Computed values

r2SCAN+rVV10 gives tin cluster containing 4 atoms, supported on silver(111) (most stable flat-lying geometry) a shortest intracluster Sn–Sn distance of 2.99 Å, a nearest-neighbour distance to surface Ag of 2.84 Å, a Q_Bader of the cluster of 0.60 e, a net Hirshfeld spin moment of the cluster of 0.0 Bohr magnetons and a cluster–substrate binding energy excluding the relaxation of the detached cluster (positive = bound) of 5.60 eV.